First-principles data

InGaZnO4 with an amorphous structure, Zn atom (bonded to 4 O; 2.83 Å from the defect) at interstitial H (charge -1; as a hydroxyl; nearest metals Zn at 2.2 Å, Ga at 2.2 Å, Ga at 2.6 Å, Zn at 2.8 Å and In at 3.1 Å); r²SCAN (remark: such values missed their lab check; a learned potential made the glass; metals trap two of the electrons, and in HSE06 such forms are almost never as stable as charge +1; includes a lasting rearrangement of the glass); nuclear quadrupole coupling constant C_Q of ⁶⁷Zn: 28.8 MHz; quadrupole asymmetry parameter η: 0.46